First-principles data

Compound; Space group; Theory; States at the Fermi level [per eV per atom]
Ta6VW; Cmmm; DFT (r2SCAN); 1.00